| compound | symmetry | system | method | remark | result |
|---|---|---|---|---|---|
| a-InGaZnO₄ | - | Zn atom (bonded to 4 O; 2.36 Å from the defect) at interstitial H (charge -1; as a hydroxyl; nearest metals Zn at 2.4 Å, Ga at 2.4 Å, Zn at 2.7 Å, In at 3.1 Å and In at 3.3 Å) | r²SCAN | such values missed their lab check; a learned potential made the glass; metals trap two of the electrons, and in HSE06 such forms are almost never as stable as charge +1; includes a lasting rearrangement of the glass; the sign means little, as η is near 1 | C_Q(⁶⁷Zn) -22.0 MHz; asymmetry parameter η of the electric field gradient tensor 0.93 |
| quartz (silicon dioxide) | P3₂21 | Cr replacing Si (Cr_Si), charge 0, spin 1, about C2 symmetry, nucleus: O with 1 Si at 1.62 Å and 1 Cr at 1.74 Å, 1.74 Å from the atom with the most spin, mean of 2 alike, the lower in isotropic coupling's size of 2 such | r²SCAN on HSE06 geometries | - | ¹⁷O quadrupole coupling constant -4.26 MHz; Voronoi spin population of the atom 0.052 electrons |
| aniline adsorbed on Si(110), with one H on each top Si atom | - | not dissociated, surface concentration 0.80E14 cm-2 | r²SCAN+rVV10 | - | deformation energy of the surface 0.01 eV; adsorbate preparation energy 0.00 eV; interaction energy between the distorted adsorbate and distorted surface -0.50 eV; nonlocal correlation contribution to the adsorption energy (dispersion) -0.30 eV |
| dissociation of adsorbed CH₂NH₂ into adsorbed CHNH₂ and H on Mo(110) | - | - | optB88-vdW//rev-vdW-DF2 | the same calculation in rev-vdW-DF2 missed its lab check | barrier height from the adsorbed reactant to the transition state 0.65 eV |
| a-HfO₂, initial OH density 6.7 nm⁻², OH → F exchange 6.7 nm⁻² | - | A = 1.20 nm² per surface cell | HSE06//r²SCAN+rVV10 | a rebuilt layer, which a real surface needn't reach; one patch of a glass that a learned potential made | vacuum level shift relative to the unmodified surface, referenced to the electrostatic potential deep in the slab 2.06 eV |
| N-covered Ru(0001) at a coverage of 1.3 N atoms/nm², starting from the clean surface | - | removal of one surface atom as Ru(g), A = 0.76 nm² per surface cell | rev-vdW-DF2//r²SCAN+rVV10 | not checked against measurements; an upper bound | removal energy of the most easily removed site found, with surface species providing any ligands 9.20 eV |
| β-trisilicon tetranitride | - | C replacing Si (C_Si), most stable configuration of each charge state | HSE06 | not checked against measurements | formation energy change ΔE_form of the defect in charge state 0 for a -1.5% hydrostatic change in cell volume -279 meV; formation energy change ΔE_form of the defect in charge state 0 for a +1.5% hydrostatic change in cell volume 269 meV; strain-induced shift in formation energy under -2% in-plane biaxial strain on (001), charge state q = 0 -595 meV; strain-induced shift in formation energy under +2% in-plane biaxial strain on (001), charge state q = 0 532 meV; change in defect formation energy at -1% strain under uniaxial stress along [100] for charge state 0, most favorable orientation -96 meV; change in defect formation energy at +1% strain under uniaxial stress along [100] for charge state 0, most favorable orientation 66 meV |
| amorphous In-Ga oxide (In:Ga = 3:1) | - | O atom (neighbours Ga at 1.84 Å (which has 4 O), In at 2.08 Å (5 O), In at 2.13 Å (5 O); 2.16 Å from the defect) at an O vacancy (charge +2; the missing O was bonded to 4 In; nearest metals In at 2.3 Å, In at 2.3 Å, In at 2.5 Å, In at 3.0 Å and In at 3.2 Å), 1 eV broadening, energy scale calibrated to ZnO's measured peak | r²SCAN with a full core hole | not checked against measurements; a learned potential made the glass; includes a lasting rearrangement of the glass | O K-edge peak absorption cross section (single peak) 1.17 Mb |
| cubic BAs | F-43m | Si on As's site, charge -1, no free-carrier scattering | HSE06 (partly with r²SCAN force constants) + T-matrix and Boltzmann transport | the same calculation in r2SCAN missed its lab check on dopants that give free carriers | lattice thermal conductivity κL (300 K, 1e17 defects/cm³) 1610 W/m·K; κ_lat(300 K) at a defect concentration of 1×10¹⁸ cm⁻³ 1450 W/m·K; lattice thermal conductivity κl (300 K, 1e19 defects/cm³) 835 W/m·K; lattice thermal conductivity at 300 K for a defect concentration of 1 × 10²⁰ cm⁻³ 273 W/m·K; phononic thermal conductivity at 300 K with 1 × 10²¹ defects per cubic centimetre 99.6 W/m·K |
| hydroxyl-terminated α-Al₂O₃(0001), 15.3 bridging OH per nm² | - | reaction O-H* + SiMe3(NMe2) → O-SiMe3* + HNMe2 (first ligand exchange), lateral cell area of 1.37 nm² | r²SCAN+rVV10 | - | zero-point vibrational energy (ZPVE) correction to the adsorption energy of the reactant before it reacts 0.00 eV; ΔE_ZPE of the overall reaction, from separated reactants to separated products 0.02 eV |
| [Mn(NH₂OH)(H₂O)₅]²⁺(aq) | - | octahedral, sextet, ligand bound by 1 O on N, protonated at amine N; ligand, in any protonation state: hydroxylamine | ωB97M-V/SMD//B3LYP-D4 with 12 explicit outer waters | - | net IAO charge on the outer-sphere waters 0.41 e |